{"formula": "Bi2 Sb1 Zr3", "sg": "#63", "xc": "r²SCAN+rVV10", "enthalpy of formation [eV/atom]": -0.6}